Computed values

1. the gas-phase dissociation SiH2(OiPr)⁻ → SiH2⁻ + OiPr: ωB97M-V//ωB97X-D3(BJ) (remark: not checked against measurements) dissociation energy at 0 K 4.04 eV
2. gas-phase dissociation WCl5(OMe2)⁻ → WCl4(OMe2) + Cl⁻: ωB97M-V//ωB97X-D3(BJ) (remark: not checked against measurements; far from the other functionals) dissociation energy at 0 K 2.41 eV
3. the gas-phase dissociation IrOBr2⁺ → IrBr2⁺ + O: ωB97M-V//ωB97X-D3(BJ) (remark: not checked against measurements; a ground state's spin is unsure) dissociation energy at 0 K 4.30 eV
4. OH neutral loss (Ir(OH)₂⁻ → Ir(OH)⁻, gas phase): ωB97M-V//ωB97X-D3(BJ) (remark: not checked against measurements; a ground state's spin is unsure) dissociation energy at 0 K 4.63 eV
5. gas-phase dissociation Si(SiMe3)Cl3⁻ → Si(SiMe3)Cl2⁻ + Cl: ωB97M-V//ωB97X-D3(BJ) (remark: not checked against measurements) dissociation energy at 0 K 2.82 eV
6. gas-phase dissociation Al(OiPr)3⁺ → Al(OiPr)2⁺ (rearranged) + OiPr: ωB97M-V//ωB97X-D3(BJ) (remark: not checked against measurements) dissociation energy at 0 K 2.30 eV
7. gas-phase dissociation BF3(OH2)⁺ (in loosely held pieces) → BF3⁺ + H2O: ωB97M-V//ωB97X-D3(BJ) (remark: not checked against measurements; unsure, as CCSD(T) disagrees) dissociation energy at 0 K 3.42 eV
8. unimolecular decomposition SiCl₂(CO)⁻ → Cl⁻ + SiCl(CO) in vacuum: ωB97M-V//ωB97X-D3(BJ) (remark: not checked against measurements) dissociation energy at 0 K 1.62 eV